Computed values

Q: What does binary-encounter-Bethe (BEB) theory on Hartree-Fock orbitals with an ωB97M-V threshold give for gaseous AlHCl2 (name: dichlorohydridoaluminium) (remark: not checked against measurements)?
A: The peak total electron-impact ionization cross section is 9.34 Å² and the electron energy at the peak of the ionization cross section is 66 eV.

Q: What does binary-encounter-Bethe (BEB) theory on Hartree-Fock orbitals with an ωB97M-V threshold give for gaseous Al(iBu)Cl2 (name: dichloro(isobutyl)aluminium) (remark: not checked against measurements)?
A: The peak total electron-impact ionization cross section is 19.0 Å² and the electron energy at the peak of the ionization cross section is 72 eV.

Q: What does binary-encounter-Bethe (BEB) theory on Hartree-Fock orbitals with an ωB97M-V threshold give for gaseous YCp (name: (cyclopentadienyl)yttrium) (remark: not checked against measurements; Hartree-Fock's electronic state may differ from DFT's; a ground state's spin is unsure)?
A: The peak total electron-impact ionization cross section is 16.8 Å² and the electron energy at the peak of the ionization cross section is 59 eV.

Q: What does binary-encounter-Bethe (BEB) theory on Hartree-Fock orbitals with an ωB97M-V threshold give for gaseous CClI (name: chloroiodomethylene) (remark: not checked against measurements)?
A: The peak total electron-impact ionization cross section is 9.94 Å² and the electron energy at the peak of the ionization cross section is 63 eV.

Task: estimate the binary-encounter-Bethe (BEB) theory on Hartree-Fock orbitals with an ωB97M-V threshold result for gaseous SnH3(SMe) (name: trihydrido(methanethiolato)tin) (remark: not checked against measurements).
Answer: peak total electron-impact ionization cross section 11.9 Å² and electron energy at the peak of the ionization cross section 61 eV

Q: What does binary-encounter-Bethe (BEB) theory on Hartree-Fock orbitals with an ωB97M-V threshold give for gaseous PMe2(SMe) (name: (methanethiolato)dimethylphosphine) (remark: not checked against measurements)?
A: The peak total electron-impact ionization cross section is 16.2 Å² and the electron energy at the peak of the ionization cross section is 67 eV.

Task: estimate the binary-encounter-Bethe (BEB) theory on Hartree-Fock orbitals with an ωB97M-V threshold result for gaseous CuCl(py) (name: chloro(pyridine)copper) (remark: not checked against measurements; its ionization threshold is unsure; Hartree-Fock's electronic state may differ from DFT's).
Answer: peak total electron-impact ionization cross section 17.5 Å² and electron energy at the peak of the ionization cross section 84 eV

Q: What does binary-encounter-Bethe (BEB) theory on Hartree-Fock orbitals with an ωB97M-V threshold give for gaseous BMe (name: methylboron) (remark: not checked against measurements)?
A: The peak total electron-impact ionization cross section is 5.25 Å² and the electron energy at the peak of the ionization cross section is 66 eV.

Q: What does binary-encounter-Bethe (BEB) theory on Hartree-Fock orbitals with an ωB97M-V threshold give for gaseous B(CO) (name: carbonylboron) (remark: not checked against measurements)?
A: The peak total electron-impact ionization cross section is 4.58 Å² and the electron energy at the peak of the ionization cross section is 80 eV.

Task: estimate the binary-encounter-Bethe (BEB) theory on Hartree-Fock orbitals with an ωB97M-V threshold result for gaseous SnF2(OH)2 (name: difluorodihydroxotin) (remark: not checked against measurements).
Answer: peak total electron-impact ionization cross section 8.08 Å² and electron energy at the peak of the ionization cross section 103 eV

Q: What does binary-encounter-Bethe (BEB) theory on Hartree-Fock orbitals with an ωB97M-V threshold give for gaseous WF(OH) (name: fluoro(hydroxo)tungsten) (remark: not checked against measurements; Hartree-Fock's electronic state may differ from DFT's; a ground state's spin is unsure)?
A: The peak total electron-impact ionization cross section is 7.53 Å² and the electron energy at the peak of the ionization cross section is 82 eV.

Task: estimate the binary-encounter-Bethe (BEB) theory on Hartree-Fock orbitals with an ωB97M-V threshold result for gaseous TiCl2(NH3) (name: amminedichlorotitanium) (remark: not checked against measurements; Hartree-Fock's electronic state may differ from DFT's).
Answer: peak total electron-impact ionization cross section 13.1 Å² and electron energy at the peak of the ionization cross section 72 eV